[r²SCAN+rVV10//rev-vdW-DF2] reaction O2* → 2 O* on Ru(10-15) precovered with 2.2 tmm per nm², 1.35 nm² cell, tmm: trimethylenemethane (remark: the same calculation in rev-vdW-DF2 missed its lab check on clean surfaces' barriers; counts from the reactant's rearranged layer; the search may have missed a lower arrangement of the layer; no saddle was found on the path; the clean surface's value is doubtful): energy of the proposed path's top less that on the clean surface, both relative to the gas = -0.17 eV
[DD-PBE0 on HSE06 geometries] rutile TiO2 (P42/mnm), Ga on Ti's site next to Ga on Ti's site, charge -1, spin 1/2, about C2 symmetry, nucleus: Ti with 6 O at 1.82 to 2.16 Å, 2.16 Å from the atom with the most spin (remark: this charge is never the stable one): isotropic ⁴⁷Ti hyperfine coupling a = 2.26 MHz, axial ⁴⁷Ti hyperfine coupling b (A∥ = a + 2b) = -0.16 MHz, quadrupole coupling eQVzz/h of ⁴⁷Ti = -12.4 MHz, net spin on the atom (in its Voronoi cell) = -0.020 electrons
[r²SCAN+rVV10] amorphous SiO2 surface with 4.1 fluorine atoms per square nanometer, etch step (*O)3SiF + CHF3(g) → (*O)2SiF2 + *OCHF2 (CHF3 breaking the Si-O back bond), cleavage of the 1.64 Å bond of the Si initially coordinated by F at 1.56 Å and O at 1.61, 1.62 and 1.64 Å, cell area 1.45 nm² (remark: one patch of a glass that a learned potential made; one site of one small amorphous model; the surface is metastable, as it has a lower form): Si-F distance at the transition state (a bond that the reaction forms) = 1.69 Å, O-C distance at the transition state (a bond that the reaction forms) = 2.38 Å, F-C distance at the transition state (a bond that the reaction breaks) = 2.32 Å, Si-O distance at the transition state (a bond that the reaction breaks) = 1.76 Å, lower bound on the transition state's imaginary frequency = 220 cm-1
[harmonic transition-state theory on r²SCAN+rVV10//rev-vdW-DF2] surface reaction SiCl2I_ads → SiCl2_ads + I_ads on NiSi(010) terminated by both Ni and Si atoms (axis convention b < a < c) (remark: the same calculation in rev-vdW-DF2 missed its lab check on barriers): log10 of the forward rate constant in s⁻¹ (200 °C) = 11.3, log10 of the forward rate constant in s⁻¹ (300 °C) = 11.5, log10 of the forward rate constant in s⁻¹ (400 °C) = 11.7, log10 of the backward rate constant in s⁻¹ (300 °C, per site at unit coverages) = 3.0